DFT results

[r2SCAN] AlIrPt8Zn2 (111) (P4/mmm, no. 123): E_vac − E_F = 5.0 eV
[r2SCAN] Hg4NTi2 (0001) (P-3m1, no. 164): E_vac − E_F = 4.4 eV
[r2SCAN+rVV10] AcBi2Cu (105) (I4/mmm, no. 139): E_vac − E_F = 3.9 eV
[r2SCAN] PdTe2 (0001) (P-3m1, no. 164): E_vac − E_F = 4.8 eV
[r2SCAN] Al3C3Nd (10-10) (P63/mmc, no. 194): E_vac − E_F = 3.6 eV
[r2SCAN] AlN3Sc4 (10-10) (P63/mmc, no. 194): E_vac − E_F = 3.0 eV
[r2SCAN] Mo2SiC (P63/mmc), (10-12) surface: E_vac − E_F = 4.0 eV
[r2SCAN] Mn3Os2Si (132) (Immm, no. 71): E_vac − E_F = 4.8 eV
[PBEsol] Ca3GaO (210) (Pm-3m, no. 221): E_vac − E_F = 2.8 eV
[PBEsol] In2K2La5Te6 (10-15) (P-3m1, no. 164): E_vac − E_F = 3.3 eV
[r2SCAN] Co2Fe7 (01-12) (P-3m1, no. 164): E_vac − E_F = 4.4 eV
[r2SCAN] Hf2In (0001) (P63/mmc, no. 194): E_vac − E_F = 4.2 eV
[r2SCAN] InNTi2 (10-10) (P63/mmc, no. 194): E_vac − E_F = 3.9 eV
[r2SCAN] N12Na3Ti8 (0001) (P-3m1, no. 164): E_vac − E_F = 1.5 eV
[r2SCAN] AlRe4V2W (112) (I4/mmm, no. 139): E_vac − E_F = 4.3 eV
[r2SCAN] As3CoMn2 (01-12) (P-3m1, no. 164): E_vac − E_F = 4.8 eV
[r2SCAN] AsSi3Ti2 (001) (I-4m2, no. 119): E_vac − E_F = 5.0 eV
[r2SCAN] MgRhSn2 (10-1) (C2/m, no. 12): E_vac − E_F = 3.8 eV
[r2SCAN] N2Ti3Zn2 (01-13) (P-3m1, no. 164): E_vac − E_F = 3.5 eV
[r2SCAN] CoDySi (101) (Pnma, no. 62): E_vac − E_F = 2.9 eV
[r2SCAN+rVV10] In2SbTe (P4/mmm), (111) surface: E_vac − E_F = 4.5 eV
[RPBE] Pd5S2 (31-1) (C2/c, no. 15): E_vac − E_F = 4.8 eV
[r2SCAN] beta-BMo (111): E_vac − E_F = 4.7 eV
[r2SCAN] Ta3C (R-3m), (10-14) surface: E_vac − E_F = 4.4 eV
[r2SCAN] Cd4Hf6N3Tl2 (001) (C2/m, no. 12): E_vac − E_F = 4.3 eV
[r2SCAN] Ru2GaAl (Fm-3m), (210) surface: E_vac − E_F = 4.4 eV
[r2SCAN] A15 Nb3Pt (211): E_vac − E_F = 4.0 eV
[r2SCAN] O3SrTa (011) (Pnma, no. 62): E_vac − E_F = 2.3 eV
[r2SCAN] PS2Ti2 (0001) (R-3m, no. 166): E_vac − E_F = 5.7 eV
[r2SCAN+rVV10] HgIn6Te4 (11-1) (P-1, no. 2): E_vac − E_F = 4.5 eV
[r2SCAN] La2Ru2SnTeZr3 (001) (P4/nmm, no. 129): E_vac − E_F = 3.3 eV
[r2SCAN] Co5Ge (10-14) (P-3m1, no. 164): E_vac − E_F = 4.6 eV